reduced-density amorphous InGaZnO4 (ρ = 4.75 g cm⁻³), Ga atom (bonded to 4 O; 2.67 Å from the defect) at an O vacancy holding one H (charge +1; as H on metal; the missing O was bonded to 1 In and 2 Ga; nearest metals In at 2.0 Å, Ga at 2.7 Å, Ga at 2.9 Å, Zn at 3.2 Å and Zn at 3.3 Å) | LAK on r²SCAN geometries (remark: such values missed their lab check; a learned potential made the glass; includes a lasting rearrangement of the glass) | ⁷¹Ga C_Q: 27.3 MHz